Nb2 O5 [Pbam]; GGA-PBE; electron effective mass: 1.00 electron masses; vs observed: Nb2 O5 (α): electron mass 4 m_e (oxygen-deficient, n-type, Seebeck effect)
Hf1 O6 Sr2 Ti1 [I4/m]; r2SCAN meta-GGA; electron effective mass: 0.82 electron masses
As1 Fe1 Na1 O4 [Pnma]; PBEsol+U (remark: not the ground state); electron effective mass: 0.39 electron masses
Mg2 O4 Si1 [P-3m1]; DFT-LDA; electron effective mass: 0.42 electron masses
S2 Ti1 [P63mc], at the lattice parameters of SnS2; optB86b-vdW; electron effective mass: 0.39 electron masses; vs observed: S2 Ti1 (C6, P-3m1): electron mass 1.5 m_e (single crystal, 9e+20 carriers per cm³, 298 K, n-type, Ti-rich)
In2GaAl3N6 [Cm], -1.5% biaxial strain in the (001) plane; GGA-PBEsol; electron effective mass: 0.20 electron masses
Ba2 O9 Pb1 Sn3 [P4/mmm], under uniaxial strain of +3% in the [100] direction; GGA-PBE; electron effective mass: 0.18 electron masses
GeSi2N4 [Pm], +2% biaxial strain in the (001) plane, other dimensions held; GGA-PBE; electron effective mass: 0.37 electron masses
Na3NbO8 [I-42m]; WC; electron effective mass: 2.27 electron masses
Ba1 C1 Cl1 N1 Te1 [P21/m], -1.2% (100) biaxial strain; GGA-PBE; electron effective mass: 1.61 electron masses
Mg1 Te5 Zn4 [R3m]; r²SCAN+D3(BJ); electron effective mass: 0.13 electron masses
Ge2 Mg1 O6 Sn3 [P4mm]; rev-vdW-DF2; electron effective mass: 0.46 electron masses
Hf1 O3 Pb1 [I4/m]; MS2; electron effective mass: 0.39 electron masses
Ge2ZrO6 [Immm]; r2SCAN meta-GGA; electron effective mass: 0.28 electron masses
N2 Sr2 Zn1 [I4/mmm], -2% (100) biaxial strain; GLLB-SC (remark: doubtful); electron effective mass: 0.44 electron masses
BaPb3Al2Nb2O12 [I4mm]; r2SCAN meta-GGA (remark: doubtful); electron effective mass: 0.45 electron masses
In1 O3 Sc1 [P3m1]; DFT-LDA; electron effective mass: 0.35 electron masses
Mo1 O6 W1 [Cmm2]; GGA-PBE (remark: doubtful); electron effective mass: 0.44 electron masses
BaSrTi2O6 [I4mm], +3% uniaxial strain along [100]; GLLB-SC; electron effective mass: 0.80 electron masses
corundum (Al2O3), -2.4% (0001) biaxial strain; GGA-PBE; electron effective mass: 0.39 electron masses
Bi3 Ca2 Mg4 Sb1 [P3m1], at the lattice parameters of Ca2Mg4AsBi3; GGA-PBEsol; electron effective mass: 0.30 electron masses
Ge1 Li8 O8 Si1 [Amm2], under uniaxial strain of +1.6% in the [010] direction; GGA-PBE; electron effective mass: 0.63 electron masses
Hg1 O2 Sr1 [Pnma]; r2SCAN meta-GGA; electron effective mass: 0.38 electron masses
Pb2MoO5 [C2/m], -1% uniaxial strain along [010]; DFT-LDA; electron effective mass: 1.04 electron masses